Compound	Symmetry	Theory	Log moment slope with log volume	Hydrostatic bulk modulus [GPa]
intermetallic Hf5Co4Zn	P4/mmm, #123	DFT (r2SCAN)	1.31	144